Simulation summary

| compound | symmetry | case | theory | result |
|---|---|---|---|---|
| Mg5P2Te2 | P-3m1, trigonal | - | r²SCAN+rVV10 | mass per unit volume 3.64 g/cm³; formation energy ΔEcp relative to the most competing phases 27 meV/atom; E_coh 3.23 eV atom⁻¹ |
| TcMnO3 | Pnma, orthorhombic | - | r²SCAN | mass per unit volume 6.27 g/cm³; formation energy ΔEcp relative to the most competing phases 36 meV/atom; E_coh 5.37 eV atom⁻¹ |
| SrK3F5 | P21/m, monoclinic | - | r²SCAN | mass per unit volume 3.01 g/cm³; formation energy ΔEcp relative to the most competing phases 35 meV/atom; E_coh 4.30 eV atom⁻¹ |
| ordered In0.5Ga1.5O3 | C2/c, monoclinic | - | r²SCAN | mass per unit volume 6.12 g/cm³; formation energy ΔEcp relative to the most competing phases 28 meV/atom; E_coh 4.80 eV atom⁻¹ |
| NbCrO5 | Pbcm, orthorhombic | - | r²SCAN+U+rVV10 | mass per unit volume 4.71 g/cm³; formation energy ΔEcp relative to the most competing phases 6 meV/atom |
| Sc2MoO6 | I-42m | no spin | r²SCAN | mass per unit volume 4.29 g/cm³; E_coh 6.44 eV atom⁻¹ |
| Sb3Te5 | R-3m, rhombohedral | - | r²SCAN+rVV10 | mass per unit volume 6.52 g/cm³; formation energy ΔEcp relative to the most competing phases 59 meV/atom; E_coh 2.67 eV atom⁻¹; D(EF) 0.54 per eV per atom |
| Ta2SbO7 | P1, triclinic | - | r²SCAN+rVV10 | mass per unit volume 8.09 g/cm³; formation energy ΔEcp relative to the most competing phases 10 meV/atom; E_coh 6.60 eV atom⁻¹ |